KNa3Te2O6 (P-3, trigonal) was studied in PBEsol (remark: doubtful: the cell and its end members may not have kept one structure), where its energy of mixing from K2TeO3 and Na2TeO3 in the P-3 structure equals 17.64 meV/atom.